Simulation summary

Compound; Case; Theory; Remark; Segregation energy E_seg relative to the slab center (negative = favorable) [eV per N]
slab model of the tetragonal HfO2 (101) surface (P42/nmc, free-standing, 6 cation layers); indexed on a 3.6 × 3.6 × 5.2 Å cell, with 2 H2O taken up on each face, doped with 2 N for O and 1 O vacancy per 45 Å² cell, dopants in the second cation layer at the face with the lower vacuum level before doping; one-shot HSE06 on r²SCAN+rVV10 orbitals and geometries; "the same calculation in r2SCAN+rVV10 missed its lab check; includes the doped film's leaving its phase"; 0.051